DFT-r2SCAN run on ZnCdMgS3 (P63mc) finished: electron effective mass m* = 0.20 m0
rSCAN run on wurtzite aluminium arsenide (P63mc), -1% uniaxial strain along [0001] finished: electron effective mass m* = 0.31 m0 [observed: unstrained AlAs (zinc blende, F-43m): electron mass = 0.71 m_e (density-of-states)]
r2SCAN+rVV10 run on GaBi2SbTe6 (P1) (remark: doubtful) finished: electron effective mass m* = 0.28 m0
DFT-HSE06 run on scandium sesquisulfide (Fddd), +2.4% biaxial strain in the (001) plane, other dimensions held (remark: doubtful) finished: electron effective mass m* = 0.51 m0
revTPSS run on krypton (Fm-3m), at 4.5 GPa finished: electron effective mass m* = 0.38 m0 [observed: Kr (solid, Fm-3m) at ambient pressure: electron mass = 0.5 m_e (from Wannier series of methyl iodide impurity, impurity absorption spectra)]
DFT-r2SCAN run on Al3Ga4P6As (R3m), on the lattice of In4Al3P6As finished: electron effective mass m* = 0.10 m0
DFT (LDA) run on Zn5MgS3Te3 (P3m1), +1.5% uniaxial strain along [11-20] (remark: doubtful: the gap is so narrow that the bands may be inverted) finished: electron effective mass m* = 0.11 m0
MGGAC run on Cu2SnS2Te (Imm2) finished: electron effective mass m* = 0.14 m0
rSCAN run on RbPbP (P63mc) finished: electron effective mass m* = 0.19 m0
DFT (LDA) run on CdZn3Se2Te2 (R3m) finished: electron effective mass m* = 0.06 m0
DFT-r2SCAN run on FrKGaAgCl6 (F-43m) finished: electron effective mass m* = 0.29 m0
DFT-r2SCAN run on GaCaAsO (P63mc), +1.5% shear strain between [0001] and [1-100] (remark: doubtful) finished: electron effective mass m* = 0.29 m0
DFT-PBEsol run on InSbS2 (C2/m) (remark: doubtful: the gap is so narrow that the bands may be inverted) finished: electron effective mass m* = 0.14 m0
DFT-PBEsol run on BaBF5 (Pmn21), +1.5% biaxial strain in the (001) plane finished: electron effective mass m* = 0.58 m0
SOGGA run on MgGaAlS3Se (Cm) finished: electron effective mass m* = 0.29 m0
DFT-r2SCAN run on In2SiO5 (Pnma), on the lattice of Y2SiO5 finished: electron effective mass m* = 0.30 m0